Computed values

$\mathrm{Au_{Si}}$–$\mathrm{Mn_{i}}$ in diamond cubic Si (charge 0, spin 2, about Cs symmetry, nucleus: Au with 4 Si at 2.33 to 2.47 Å and 1 Mn at 2.54 Å, part of the defect, 2.54 Å from the atom with the most spin) was studied in HSE06 (remark: transition-metal guests' couplings missed their lab check; sensitive to the k-mesh; rough, as it's sensitive to the k-mesh; the orbital term is left out, and may be large), where its A$_{iso}$(¹⁹⁷Au) equals 6.87 MHz and its axial hyperfine constant b of the ¹⁹⁷Au nucleus (where A∥ = a + 2b) equals -3.38 MHz. A $\mathrm{Au_{Zr}}$ center in monoclinic ZrO$_2$ (charge +2, spin 1/2, about C1 symmetry, nucleus: Au with 6 O at 1.96 to 2.07 Å, part of the defect, 2.89 Å from the atom with the most spin) was studied in DD-PBE0 on HSE06 geometries (remark: transition-metal guests' couplings missed their lab check), where its A$_{iso}$(¹⁹⁷Au) equals -2.48 MHz and its axial hyperfine constant b of the ¹⁹⁷Au nucleus (where A∥ = a + 2b) equals -0.10 MHz. Within r2SCAN on HSE06 geometries, a $\mathrm{Au_{Si}}$ center in zincblende SiC (3C polytype, charge -2, spin 1/2, about Cs symmetry, nucleus: Au with 4 C at 2.14 to 2.15 Å, part of the defect, 2.14 Å from the atom with the most spin) (remark: transition-metal guests' couplings missed their lab check; the orbital term is left out, and may be large) is found to have an A$_{iso}$(¹⁹⁷Au) of -59.1 MHz and an axial hyperfine constant b of the ¹⁹⁷Au nucleus (where A∥ = a + 2b) of 19.3 MHz.